First-principles data

When BiSb3S2Se2Te2 (Pm, No. 6) is calculated with HSE06+D3, the ⟨d_NN⟩ for Sb is 2.646 angstrom and the ⟨d_NN⟩ for Bi is 2.701 angstrom.
When Sr2Sb2O2Te3 (C2/m) is calculated with DFT-HSE06, the ⟨d_NN⟩ for Sb is 1.984 angstrom.